GGA-PBEsol predicts that Co4IrTa in F-43m, #216 ((001) in-plane biaxial strain of +1.5%) has a volume of 12.1 Å^3/atom.
SG4 gives InOsHf2 in P4/mmm, #123 a volume of 19.2 Å^3/atom.
MACE-MPA-0 (machine-learned potential) gives InSbTe2 in P4/mmm, #123 an elastic stiffness c44 of 7.60 GPa, a Hill-averaged Poisson ratio of 0.321, a polycrystalline longitudinal sound velocity of 2.896 km/s, an aggregate shear-wave velocity V_S of 1.486 km/s and an elastic Debye temperature θ_D of 156.1 K.
vdW-DF gives Ga2NbZr3C2 in P3m1, #156 a density of states within about 0.4 eV of the Fermi energy of 0.383 states/eV per atom.
OFR2 gives AlCu2Ca in R-3m, #166 a density of states within about 0.2 eV of the Fermi energy of 0.431 states/eV per atom and a Fermi velocity averaged over the Fermi surface of 7.430 10⁵ m/s.
HSE predicts that Ba2CoAl in R3m has a calculated VBM–CBM gap of 0.00 eV.
GGA-PBEsol gives Cd2MgTe3 in Cc, #9 (uniaxial [010] strain of -0.5%) a calculated VBM–CBM gap of 1.22 eV.
PET-OMat-S (machine-learned potential) predicts that Mo2ZnMgN4 in P-3m1, #164 has an E_form of -0.60 eV per atom.
MEAM (force field) predicts that Pt5Mo3 in Pbam, #55 has a K_0 of 260 GPa.
r²SCAN predicts that Fe4ReTi in F-43m, #216 has a density of states within about 0.2 eV of the Fermi energy of 0.600 states/eV per atom, a near-E_F spin polarization of 3.23 % and a maximum local spin moment of 2.599 μB.
DFT-LDA gives MoZr2HfTe8 in C2/m, #12 a density of states within about 0.4 eV of the Fermi energy of 0.571 states/eV per atom.
GGA-PBEsol predicts that copper(II) selenide in I4/m, #87 (using the AuSe cell parameters) has a density of states within about 0.2 eV of the Fermi energy of 0.449 states/eV per atom.
GGA-PBEsol predicts that Ga3InCo4La2 in P-4m2, #115 (uniaxial [001] strain of -0.5%) has a volume of 17.3 Å^3/atom.
GGA-PBEsol predicts that CrC2 in P6/mmm, #191 (using the CrB2 cell parameters) has an orbital moment of the most magnetic element of -0.026 μB.
r²SCAN+SOC gives SnLi2MgSe4 in I-4, #82 a volume of 25.8 Å^3/atom.
GGA-PBEsol predicts that NbIrGe in P-42m has a density of states within about 0.4 eV of the Fermi energy of 0.320 states/eV per atom, a shear modulus (VRH average) of 65.84 GPa, an E_Hill of 177.1 GPa, an elastic stiffness c11 of 268.9 GPa, an elastic stiffness c12 of 155.9 GPa and an elastic stiffness c13 of 147.8 GPa.
WC gives InY3N2 in P6_3/mmc, #194 (pressurized to 12 GPa) a density of states within about 0.4 eV of the Fermi energy of 0.404 states/eV per atom.
HSE gives YSc4GaN6 in P2/m a calculated minimum direct energy gap of 1.346 eV.
HSE predicts that sodium indate in R-3m, #166 has an E_form of -1.71 eV per atom.
evGW0@r²SCAN predicts that CrAl in Fd-3m (+3% biaxial strain in the (110) plane, other dimensions held) has a calculated minimum direct energy gap of 0.988 eV.
r²SCAN gives In4Rh2YLa in C2/m, #12 (pressurized to 4.5 GPa) a calculated VBM–CBM gap of 0.00 eV.
PET-MAD-S 1.6 (machine-learned potential) gives Tl2CaPo4 in I4/mmm, #139 an E_form of -0.47 eV per atom.
r²SCAN predicts that GaInSc3N5 in Imm2, #44 has a volume of 11.4 Å^3/atom.
HSE predicts that Pd2NpSi2 in I4/mmm, #139 ((110) in-plane biaxial strain of +1.2%) (remark: not the ground state) has a calculated VBM–CBM gap of 0.00 eV.